| compound | symmetry | method | remark | result |
|---|---|---|---|---|
| PdCuTi6 | Pm-3 | EAM (force field) | - | GH 22.06 GPa; modulus of elasticity (Hill average) 61.90 GPa; elastic stiffness constant C11 212.8 GPa; elastic stiffness constant C12 52.54 GPa; elastic stiffness constant C44 5.50 GPa; VRH Poisson's ratio 0.403 |
| HfY2LaO | P4/mmm | SevenNet-0 (machine-learned potential) | doubtful: it relaxed to a cell whose proportions differ from the given one's by over 8% | GH 19.32 GPa; modulus of elasticity (Hill average) 52.58 GPa; elastic stiffness constant C11 86.97 GPa; elastic stiffness constant C12 48.48 GPa; elastic stiffness constant C13 50.69 GPa; elastic stiffness constant C33 93.07 GPa |